{"compound": "AcP5", "space_group": "#11", "method": "r2SCAN shifted to the HSE06 gap", "n_∞": 3.14, "electronic part of the relative permittivity (ε_el)": 9.83, "optical constant n at 589 nm": 3.59, "static electronic birefringence": 0.280, "birefringence Δn at 589 nm": 0.222, "absorption threshold for vertical transitions at α = 1 μm⁻¹ [eV]": 1.34}